SrZn4S5 [C2/m]; MACE-MPA-0 (machine-learned potential); formation enthalpy: -0.78 eV/atom